DFT results

formula & system & method & remark & barrier to migrate 10 Å from its lowest site [eV] \\
\hline
interstitial Mo atom in a-SiOₓ (x = 1.75) & charge 0, mean over cells & DD-PBE0 on r²SCAN geometries & not checked against measurements; the glass is a bond-switching model & 2.29 \\
iridium interstitial in amorphous MgSiO₃ & charge 0, mean over cells & PBEsol on r²SCAN geometries & not checked against measurements; a learned potential made the glass & 2.23 \\
Ge interstitial in amorphous SiOCN with an H content of 11% & charge 0, mean over cells & PBEsol on r²SCAN geometries & not checked against measurements; the glass is a bond-switching model; a lower path may be missing & 2.54 \\
single Ag impurity atom in a bond-switched amorphous SiO₂ network at ordinary density & charge 0, mean over cells & PBEsol on r²SCAN geometries & not checked against measurements; the glass is a bond-switching model; a lower path may be missing & 0.50 \\
an extra Cu atom in silicon-rich hydrogenated amorphous silicon nitride (SiN:H) with 13% H & charge +1, mean over cells & PBEsol on r²SCAN geometries & not checked against measurements; the glass is a bond-switching model; a lower path may be missing & 1.37 \\
aluminum interstitial in amorphous GeSe₂ & charge +1, mean over cells & DD-PBE0 on r²SCAN geometries & not checked against measurements; a learned potential made the glass; the guest binds to a flaw of the glass in some cells; a lower path may be missing & 2.51 \\
germanium interstitial in amorphous In₂O₃ & charge +4, mean over cells & r²SCAN+rVV10 on r²SCAN geometries & not checked against measurements; a learned potential made the glass; a lower path may be missing & 3.05 \\
an extra Mn atom in amorphous Al2O3 & charge 0, mean over cells & HSE06 on r²SCAN geometries & not checked against measurements; a learned potential made the glass; charge or spin leaves the guest in some cells; an electronic state is unsure; a lower path may be missing & 2.63 \\
cadmium interstitial in amorphous Si₃N₄ & charge 0, mean over cells & r2SCAN & not checked against measurements; a learned potential made the glass; the guest binds to a flaw of the glass in some cells; a lower path may be missing & 5.04 \\
tungsten interstitial in amorphous HfO₂ & charge +5, mean over cells & r2SCAN & not checked against measurements; a learned potential made the glass; a saddle is unconfirmed; a lower path may be missing & 6.82 \\
rhodium interstitial in amorphous La₂O₃ & charge +1, mean over cells & r²SCAN+rVV10 on r²SCAN geometries & not checked against measurements; a learned potential made the glass; a lower path may be missing; the glass settles at the lowest site, which raises the barrier & 2.86 \\
an extra Pt atom in fluorosilicate glass (SiOF) with 7% F & charge 0, mean over cells & HSE06 on r²SCAN geometries & not checked against measurements; the glass is a bond-switching model & 1.42 \\